Simulation summary

The C–Sn complex (Cᵢ–Sn_Si) in diamond cubic silicon (charge -1, spin 1/2, about Cs symmetry, nucleus: Si with 1 C at 1.76 Å and 2 Si at 2.29 Å, with the most spin) was studied in PBEsol on HSE06 geometries (remark: probably depends on the cell's size; the isotropic part lacks core polarization), where its isotropic ²⁹Si hyperfine coupling a equals -88.7 MHz and its axial ²⁹Si hyperfine coupling b (A∥ = a + 2b) equals -23.0 MHz.
Within DD-PBE0 on HSE06 geometries, the vacancy–Zr complex (V_Si–Zr_Si) in low quartz (silicon dioxide) (charge -1, spin 1/2, about C1 symmetry, nucleus: Si with 4 O at 1.61 to 1.62 Å, 4.15 Å from the atom with the most spin) (remark: the isotropic part lacks core polarization) is found to have an isotropic ²⁹Si hyperfine coupling a of -0.42 MHz and an axial ²⁹Si hyperfine coupling b (A∥ = a + 2b) of -0.25 MHz.